Compound  Symmetry  Case  Theory  Remark  Result
Rh3Li2NaO6  C2/m  -  GGA-PBE  -  avg. distance from Na to its 6 NNs 2.299 angstrom; avg. distance from Li to its 6 NNs 2.258 angstrom
NiCoFe2  Pmmm  -  r²SCAN  -  magnetization M 1.96 μB/atom
ZrTiSi2  Pmc21  (010) surface, 10.4 Å film  GGA-PBE  -  vacuum work function 3.75 eV
ordered Ge0.5Sn0.5C  R3m  -  GGA-PBE  -  volume 14.8 Å^3/atom
GeSiCSn (11-20)  R3m  3.8 Å thin film  GGA-PBEsol  doubtful: it includes the strain energy of another functional's geometry  γ_surf 0.91 J m-2
ZrTa2C3  P-3m1  neutral Ta vacancy, 24-atom cell, from the pure elements  GGA-PBE  -  formation energy E_f 5.52 eV
L12 MgAg3  Pm-3m  (111) surface, 9.4 Å film  r2SCAN+D4  doubtful  density of states N(E) averaged over approximately E_F ± 0.2 eV 0.344 states/eV per atom
NiPdGe (100)  P4/nmm  5.5 Å thin film  MACE-MPA-0 (machine-learned potential)  -  γ_surf 1.39 J m-2
CuSr2O4  -  slab cut parallel to the (001) plane, ~12 Å thick, indexed on the ordered crystal's axes  GGA-PBEsol  -  cell parameter a 3.835 angstrom; average distance from each atom to its closest neighbor 2.086 angstrom; height difference Δz between the highest and lowest atoms 9.950 angstrom
Ni2Fe  I4/mmm  -  GGA-PBEsol  -  density of states N(E) averaged over approximately E_F ± 0.4 eV 1.005 states/eV per atom; spin polarisation near the Fermi level -40.81 %; maximum local spin moment 2.552 μ_B
Ga3Lu  -  slab cut parallel to the (111) plane, ~10 Å thick, outermost Ga replaced by Tl  GGA-PBEsol  -  calculated electronic band gap 0.00 eV
Cu2SrSb2  Cmme  Pd substituting for Cu (5-fold site), site fraction 1/12  GGA-PBE  -  density of states N(E) averaged over approximately E_F ± 0.4 eV 0.313 states/eV per atom